First-principles data

When an O atom (bonded to 2 In and 2 Zn; 1.93 Å from the defect) at interstitial H (charge -1; as a hydroxyl; nearest metals Zn at 2.5 Å, Zn at 2.6 Å, Zn at 2.7 Å, Zn at 2.7 Å and Zn at 2.8 Å) in indium zinc oxide (amorphous, 1 In per 3 Zn) is calculated with HSE06 on r2SCAN geometries (remark: such values missed their lab check; a learned potential made the glass; it may ionize in a larger cell; metals trap two of the electrons, and in HSE06 such forms are almost never as stable as charge +1; includes a lasting rearrangement of the glass), the quadrupole coupling C_Q of ¹⁷O is 3.32 MHz.
We ran HSE06 on r2SCAN geometries on an O atom (bonded to 2 Ga and 1 Zn; 3.13 Å from the defect) at an O vacancy (charge +2; the missing O was bonded to 2 Ga and 2 Zn; nearest metals Ga at 2.1 Å, Zn at 2.2 Å, Ga at 2.4 Å, Ga at 3.5 Å and Zn at 3.5 Å) in gallium zinc oxide (amorphous, 2 Ga per 1 Zn) (remark: such values missed their lab check; a learned potential made the glass; includes a lasting rearrangement of the glass) and found that its quadrupole coupling C_Q of ¹⁷O is 5.97 MHz.
We ran LAK on r2SCAN geometries on an O atom (bonded to 2 In and 2 Zn; 2.60 Å from the defect) at an O vacancy with two H 4.1 and 4.2 Å away (charge 0; as two H on metals; the missing O was bonded to 4 In; the metals nearest to the vacant site are In at 2.3 Å, In at 2.6 Å, In at 2.6 Å, In at 2.8 Å and Zn at 3.0 Å) in indium zinc oxide (amorphous, 1 In per 2 Zn) (remark: such values missed their lab check; a learned potential made the glass; the sign means little, as η is near 1) and found that its quadrupole coupling C_Q of ¹⁷O is -2.43 MHz.
When an O atom (bonded to 2 Ga and 1 Zn; 1.60 Å from the defect) at an O vacancy (charge 0; the missing O was bonded to 3 Ga; nearest metals Ga at 1.5 Å, Ga at 1.9 Å, Ga at 2.1 Å, Zn at 3.2 Å and Zn at 3.6 Å) in amorphous Ga-Zn oxide (Ga:Zn = 1:1) is calculated with HSE06 on r2SCAN geometries (remark: such values missed their lab check; a learned potential made the glass; includes a lasting rearrangement of the glass), the quadrupole coupling C_Q of ¹⁷O is 5.72 MHz.
When an O atom (bonded to 1 In and 2 Ga; 3.03 Å from the defect) at an O vacancy (charge +2; the missing O was bonded to 1 In and 2 Ga; nearest metals In at 2.2 Å, Ga at 2.4 Å, Ga at 2.8 Å, In at 2.9 Å and In at 3.4 Å) in indium gallium oxide (amorphous, 1 In per 1 Ga) is calculated with HSE06 on r2SCAN geometries (remark: such values missed their lab check; a learned potential made the glass; includes a lasting rearrangement of the glass), the quadrupole coupling C_Q of ¹⁷O is 4.50 MHz.
We ran r2SCAN on an O atom (bonded to 4 In; 3.83 Å from the defect) at interstitial H (charge +1; as a hydroxyl; nearest metals In at 2.6 Å, In at 2.6 Å, In at 2.6 Å, In at 2.8 Å and Zn at 2.8 Å) in indium zinc oxide (amorphous, 5 In per 1 Zn) (remark: such values missed their lab check; a learned potential made the glass; includes a lasting rearrangement of the glass) and found that its quadrupole coupling C_Q of ¹⁷O is 1.36 MHz and its field-gradient asymmetry η is 0.87.
We ran LAK on r2SCAN geometries on an O atom (of a hydroxyl; neighbours Zn at 2.04 Å (which has 4 O), Ga at 2.07 Å (5 O), Zn at 2.31 Å (4 O); H at 0.988 Å; 0.99 Å from the defect) at interstitial H (charge -1; as a hydroxyl; nearest metals Zn at 2.4 Å, Ga at 2.6 Å, Zn at 2.6 Å, Ga at 2.7 Å and Zn at 2.8 Å) in amorphous oxide with a metal composition of In:Ga:Zn = 1:1:4 (remark: such values missed their lab check; a learned potential made the glass; the structure isn't a minimum in HSE06; it may ionize in a larger cell; metals trap two of the electrons, and in HSE06 such forms are almost never as stable as charge +1; includes a lasting rearrangement of the glass) and found that its quadrupole coupling C_Q of ¹⁷O is 5.16 MHz and its field-gradient asymmetry η is 0.83.
We ran r2SCAN on an O atom (bonded to 3 In; 3.87 Å from the defect) at interstitial H (charge +1; as a hydroxyl; nearest metals In at 2.7 Å, In at 2.7 Å, In at 2.9 Å, Zn at 3.1 Å and In at 3.1 Å) in amorphous oxide with a metal composition of In:Ga:Zn = 10:1:1 (remark: such values missed their lab check; a learned potential made the glass) and found that its quadrupole coupling C_Q of ¹⁷O is 5.10 MHz and its field-gradient asymmetry η is 0.88.
When an O atom (bonded to 1 In and 2 Ga; 3.10 Å from the defect) at an O vacancy holding two H (charge +2; as one H on metal and a hydroxyl; the missing O was bonded to 1 In, 2 Ga and 1 Zn; nearest metals Ga at 1.8 Å, Ga at 2.3 Å, In at 2.4 Å, Zn at 2.8 Å and Ga at 3.4 Å) in amorphous oxide with a metal composition of In:Ga:Zn = 2:3:1 is calculated with r2SCAN (remark: such values missed their lab check; a learned potential made the glass), the quadrupole coupling C_Q of ¹⁷O is 5.09 MHz and the field-gradient asymmetry η is 0.56.
We ran LAK on r2SCAN geometries on an O atom (bonded to 2 In and 2 Zn; 3.74 Å from the defect) at an O vacancy with one H 3.8 Å away (charge -1; as H on metal; the missing O was bonded to 1 Ga and 2 Zn; the metals nearest to the vacant site are In at 1.6 Å, In at 1.8 Å, Zn at 1.9 Å, Zn at 3.5 Å and In at 3.6 Å) in amorphous In-Ga-Zn oxide (In:Ga:Zn = 5:1:3) (remark: such values missed their lab check; a learned potential made the glass; it may ionize in a larger cell; metals trap two of the electrons, and in HSE06 such forms are almost never as stable as charge +1) and found that its quadrupole coupling C_Q of ¹⁷O is -1.62 MHz.
When an O atom (bonded to 3 Ga and 1 Zn; 3.45 Å from the defect) at an O vacancy with one H 2.4 Å away (charge -1; as H on metal; the missing O was bonded to 3 Ga; the metals nearest to the vacant site are Ga at 1.4 Å, Zn at 2.0 Å, Ga at 2.3 Å, Zn at 3.0 Å and Ga at 3.2 Å) in amorphous In-Ga-Zn oxide (In:Ga:Zn = 1:2:1) is calculated with r2SCAN (remark: such values missed their lab check; a learned potential made the glass; metals trap two of the electrons, and in HSE06 such forms are almost never as stable as charge +1; the sign means little, as η is near 1), the quadrupole coupling C_Q of ¹⁷O is -2.26 MHz and the field-gradient asymmetry η is 0.90.
When an O atom (bonded to 4 In at 2.07 to 2.25 Å) in indium zinc oxide (amorphous, 2 In per 1 Zn) (quenched, defect-free, sample ID 4) is calculated with r2SCAN (remark: such values missed their lab check; a learned potential made the glass), the quadrupole coupling C_Q of ¹⁷O is 0.51 MHz and the field-gradient asymmetry η is 0.34.
We ran r2SCAN on an O atom (bonded to 4 Zn; 3.22 Å from the defect) at an O vacancy (charge 0; the missing O was bonded to 1 Ga and 3 Zn; nearest metals Zn at 1.5 Å, Zn at 1.6 Å, Zn at 1.6 Å, Ga at 2.6 Å and Zn at 3.2 Å) in gallium zinc oxide (amorphous, 1 Ga per 5 Zn) (remark: such values missed their lab check; a learned potential made the glass) and found that its quadrupole coupling C_Q of ¹⁷O is -2.03 MHz and its field-gradient asymmetry η is 0.82.
When an O atom (bonded to 1 In and 2 Ga; 3.33 Å from the defect) at interstitial H (charge +1; as a hydroxyl; nearest metals Zn at 2.5 Å, Ga at 2.6 Å, In at 2.6 Å, Ga at 2.8 Å and Ga at 2.8 Å) in amorphous oxide with a metal composition of In:Ga:Zn = 1:4:1 is calculated with LAK on r2SCAN geometries (remark: such values missed their lab check; a learned potential made the glass; includes a lasting rearrangement of the glass), the quadrupole coupling C_Q of ¹⁷O is 4.32 MHz.
When an O atom (neighbours Ga at 1.77 Å (which has 4 O), Ga at 1.78 Å (4 O); 3.11 Å from the defect) at interstitial H (charge -1; as H on metal; nearest metals Ga at 1.5 Å, In at 2.5 Å, Ga at 2.8 Å, Ga at 2.9 Å and Ga at 3.2 Å) in indium gallium oxide (amorphous, 1 In per 5 Ga) is calculated with LAK on r2SCAN geometries (remark: such values missed their lab check; a learned potential made the glass; usually not the lowest form at this charge), the quadrupole coupling C_Q of ¹⁷O is -5.74 MHz and the field-gradient asymmetry η is 0.49.
We ran r2SCAN on an O atom (bonded to 1 In, 1 Ga and 2 Zn; 2.52 Å from the defect) at an O vacancy holding one H (charge -1; as H on metal; the missing O was bonded to 2 In and 2 Zn; nearest metals Zn at 1.7 Å, In at 1.8 Å, Zn at 2.0 Å, In at 2.4 Å and In at 3.5 Å) in amorphous oxide with a metal composition of In:Ga:Zn = 2:1:3 (remark: such values missed their lab check; a learned potential made the glass; it may ionize in a larger cell; metals trap two of the electrons, and in HSE06 such forms are almost never as stable as charge +1) and found that its quadrupole coupling C_Q of ¹⁷O is -2.81 MHz and its field-gradient asymmetry η is 0.62.
We ran LAK on r2SCAN geometries on an O atom (bonded to 2 In and 1 Ga; to 1 In and 2 Ga without the defect; 3.01 Å from the defect) at an O vacancy (charge 0; the missing O was bonded to 3 Ga; nearest metals Ga at 1.4 Å, Ga at 1.6 Å, Ga at 2.3 Å, In at 3.2 Å and In at 3.7 Å) in indium gallium oxide (amorphous, 1 In per 2 Ga) (remark: such values missed their lab check; a learned potential made the glass; includes a lasting rearrangement of the glass) and found that its quadrupole coupling C_Q of ¹⁷O is 2.72 MHz.
When an O atom (bonded to 2 Ga and 1 Zn; to 1 In, 2 Ga and 1 Zn without the defect; 3.96 Å from the defect) at an O vacancy (charge +2; the missing O was bonded to 1 In and 3 Zn; nearest metals Zn at 2.0 Å, Zn at 2.5 Å, In at 2.5 Å, Zn at 2.9 Å and Zn at 3.2 Å) in low-density a-InGaZnO4 (ρ = 4.75 g/cm³) is calculated with LAK on r2SCAN geometries (remark: such values missed their lab check; a learned potential made the glass), the quadrupole coupling C_Q of ¹⁷O is 2.32 MHz.
When an O atom (bonded to 3 In and 1 Ga at 1.92 to 2.40 Å) in indium gallium oxide (amorphous, 2 In per 1 Ga) (quenched, defect-free, sample ID 6) is calculated with r2SCAN (remark: such values missed their lab check; a learned potential made the glass), the quadrupole coupling C_Q of ¹⁷O is 2.12 MHz and the field-gradient asymmetry η is 0.69.
We ran r2SCAN on an O atom (bonded to 2 In and 1 Ga at 1.86 to 2.24 Å) in amorphous In-Ga oxide (In:Ga = 3:1) (defect-free, quenched sample 5) (remark: such values missed their lab check; a learned potential made the glass; the sign means little, as η is near 1) and found that its quadrupole coupling C_Q of ¹⁷O is -4.30 MHz and its field-gradient asymmetry η is 0.99.
We ran HSE06 on r2SCAN geometries on an O atom (bonded to 3 Ga at 1.87 to 1.89 Å) in amorphous Ga-Zn oxide (Ga:Zn = 5:1) (defect-free, quenched sample 7) (remark: such values missed their lab check; a learned potential made the glass) and found that its quadrupole coupling C_Q of ¹⁷O is 6.06 MHz.
When an O atom (bonded to 2 In and 1 Zn; 1.81 Å from the defect) at interstitial H (charge +1; as a hydroxyl; nearest metals In at 2.6 Å, In at 2.7 Å, In at 2.8 Å, Zn at 3.0 Å and In at 3.1 Å) in amorphous In-Zn oxide (In:Zn = 1:1) is calculated with HSE06 on r2SCAN geometries (remark: such values missed their lab check; a learned potential made the glass), the quadrupole coupling C_Q of ¹⁷O is 3.94 MHz.
We ran LAK on r2SCAN geometries on an O atom (bonded to 4 In; 3.30 Å from the defect) at an O vacancy (charge +2; the missing O was bonded to 3 In and 2 Zn; nearest metals In at 2.3 Å, Zn at 2.5 Å, In at 2.5 Å, Zn at 2.5 Å and In at 2.6 Å) in amorphous In-Ga-Zn oxide (In:Ga:Zn = 4:1:1) (remark: such values missed their lab check; a learned potential made the glass; includes a lasting rearrangement of the glass) and found that its quadrupole coupling C_Q of ¹⁷O is -2.01 MHz.
We ran HSE06 on r2SCAN geometries on an O atom (bonded to 2 Ga and 2 Zn at 1.86 to 2.18 Å) in amorphous oxide with a metal composition of In:Ga:Zn = 1:3:2 (quenched, defect-free, sample ID 6) (remark: such values missed their lab check; a learned potential made the glass) and found that its quadrupole coupling C_Q of ¹⁷O is -2.89 MHz.